Computed values

## rhombohedral MgSnB2O6 (R-3, No. 148)
r2SCAN results
energy of the self-trapped electron level below the conduction band edge: 2.20 eV
E_ST (electron): 0.65 eV
small electron polaron binding energy on a metal or metalloid site: 0.65 eV

## ZnZrN2 (Pna21)
HSE06 results
calculated minimum direct band gap: 4.05 eV
calculated E_gap with SO coupling: 3.74 eV